Computed values

At the PBEsol level, F₂SeTh in Pmmn (remark: without LO-TO splitting) shows an ω_max(Γ) of 398 1/cm. According to r2SCAN+rVV10, Cd₃STe₂ in Imm2 (-1% biaxial strain in the (001) plane) has a cell volume per atom of 31 Å³/atom. According to SCAN, Li₂SeTa₂Te₃ in P3m1 (at 4 GPa) (remark: doubtful: the cell isn't fully relaxed) has a cell volume per atom of 20 Å³/atom. At the vdW-DF2 level, rubidium chloride (RbCl) in Fm3̄m (on the lattice of KCl) shows a Voigt–Reuss–Hill shear modulus of 11.07 GPa, a modulus of elasticity (Hill average) of 30.25 GPa, a second-order elastic constant C11 of 92.61 GPa, a second-order elastic constant C12 of 10.19 GPa and a second-order elastic constant C44 of 2.57 GPa. In experiments on unstrained RbCl (Fm-3m), the shear modulus is 7.4 GPa (polycrystal, 298 K) and the Young's modulus is 19 GPa (polycrystal, 298 K). In experiments on unstrained RbCl (NaCl type, Fm-3m), the C12 is 6.49 GPa (single crystal, 4.2 K). In experiments on unstrained RbCl (rock salt, Fm-3m), the C11 is 36.3 GPa (single crystal) and the C44 is 4.7 GPa (single crystal).